## tetragonal FeMn2Ti3 [P4/mmm]
DFT (r2SCAN) results
volume: 14 Å³/atom

## tetragonal Ru3TiZr2 [P4/mmm]
DFT (r2SCAN) results
unscreened plasma energy of free electrons: 4.59 eV
least unscreened plasma energy over polarisations: 4.47 eV
lowest plasmon: 11.83 eV
sunlight absorbed by an opaque piece: 44 %
daylight through a 10 nm film: 16 %
width of hyperbolic range: 0.00 eV

## hexagonal As3Pd6Sr2 [P-62m]
DFT (r2SCAN) results
remark: metallic, and in good metals electrons carry most of the heat
electronic thermal conductivity by Wiedemann Franz at 300 K: 27 W/(m K)
bulk over shear modulus: 2.58
longitudinal sound speed: 4.33 km/s
transverse sound speed: 2.19 km/s
mean sound speed: 2.45 km/s
Debye temperature: 272 K
minimum lattice thermal conductivity: 0.67 W/(m K)

## tetragonal Hf3Mn4Ta [P4/mmm]
DFT (r2SCAN) results
log moment slope with log volume: 1.08
hydrostatic bulk modulus: 127 GPa

## monoclinic CsF5LaNa [C2/c]
DFT (r2SCAN) results
field gradient Vzz (Cs): 10.4 ×10²¹ V/m²
field gradient's asymmetry (Cs): 0.11
quadrupole coupling size (Cs): 0.864 MHz
highest NQR line (Cs): 0.185 MHz
field gradient Vzz (Na): 0.48 ×10²¹ V/m²
field gradient's asymmetry (Na): 1

## hexagonal MnSb5U3 [P63/mcm]
DFT (r2SCAN) results
plasma frequency: 2.75 eV
rms Fermi velocity: 3.94 ×10⁵ m/s
resistivity times mean free path: 36.9 ×10⁻¹⁶ Ω m²
lowest plasma frequency: 1.83 eV
highest plasma frequency: 4.00 eV
resistivity times mean free path along best axis: 20.5 ×10⁻¹⁶ Ω m²

## PuH2Br [R-3m]
r2SCAN+rVV10 results
hole mass (in the ab plane): 38 m_e

## orthorhombic NiSi2Zr [Cmcm]
DFT (r2SCAN) results
bulk modulus: 169 GPa

## V4ZnGeN2 [P-6m2]
DFT (r2SCAN) results
mean Bader charge (V): 1.23 e
mean Bader charge (Zn): -0.59 e
mean Bader charge (Ge): -0.81 e
mean Bader charge (N): -1.76 e

## NaGd(SO4)2·H2O [P3221]
DFT (r2SCAN) results
field gradient Vzz (S): -0.37 ×10²¹ V/m²
field gradient's asymmetry (S): 0.76
quadrupole coupling size (S): 0.619 MHz
highest NQR line (S): 0.338 MHz

## tetragonal Al3CNi9 [P4/mmm]
DFT (r2SCAN) results
states at the Fermi level per eV per atom of its element (Ni 3d): 0.66
states at the Fermi level per eV per atom of its element (Al 3p): 0.17
states at the Fermi level per eV per atom of its element (C 2p): 0.47

## Cs3Ce2DyS6 [C2/m]
r2SCAN+rVV10 shifted to the HSE06 gap results
refractive index at long wavelengths: 2.02
electronic permittivity: 4.07
refractive index at 589 nm: 2.07
birefringence at long wavelengths: 0.062
birefringence at 589 nm: 0.073
Abbe number: 23

## tetragonal BeMnSe2 [I-42d]
DFT (r2SCAN) results
electron density of states mass: 7.0 m_e
effective density of conduction states at 300 K: 4.7e+20 per cm³
distance to the next conduction band of its spin: 0.03 eV
hole mass: 1.8 m_e
hole density of states mass: 4.1 m_e
effective density of valence states at 300 K: 2.1e+20 per cm³

## triclinic Bi2O11Sr6 [P1]
DFT (r2SCAN) results
elastic constant (C44): 44.8 GPa
elastic constant (C55): 40.6 GPa
elastic constant (C66): 37.4 GPa
elastic constant (C14): -1.2 GPa
elastic constant (C15): 0.5 GPa
elastic constant (C16): 4.2 GPa

## monoclinic BiS3Tl3 [P21/m]
r2SCAN+rVV10 shifted to the HSE06 gap results
refractive index at 589 nm (perpendicular to the bc plane): 4.05
refractive index at 589 nm (along b): 4.17
refractive index at 589 nm (along c): 4.25

## monoclinic AgCl4Sc [C2/m]
r2SCAN+rVV10 results
energy of formation: -1.9 eV/atom